When Zr3Ti6CN2 [C2/m, #12] is calculated with DFT-LDA, the average DOS within approximately ±0.4 eV of the Fermi level is 0.716 states/eV per atom.